Simulation summary

compound & case & functional & remark & a-axis lattice parameter [Å] & c lattice parameter [Å] \\
\hline
layered hexagonal AlN co-doped with 16.7 cat% Ga and 16.7 cat% Lu, held flat & zero stress, one Al₃₂Ga₈Lu₈N₄₈ special quasirandom structure (SQS) & DFT (PBEsol) & not checked against measurements & 3.402 & 4.361 \\
Si/C co-doped AlN (2.08% Si on metal sites, 2.08% C on anion sites) constrained to the flat-layered hexagonal geometry & zero stress, one Al₄₇SiCN₄₇ special quasirandom structure (SQS) & DFT (r2SCAN) & not checked against measurements & 3.290 & 4.150 \\
layered hexagonal (held flat) ZnO with Mn on 25% of the cation sites & stress-free, one quasi-random Zn36Mn12O48 cell & DFT (PBEsol) & not checked against measurements & 3.454 & 4.473 \\
layered hexagonal (held flat) AlN with Zn on 8.33% of the cation sites and Zr on 8.33% of the cation sites & clamped to the wurtzite phase's (0001) plane at -3% biaxial strain, one quasi-random Al40Zn4Zr4N48 cell & DFT (PBEsol) & not checked against measurements & 3.076 & 4.763 \\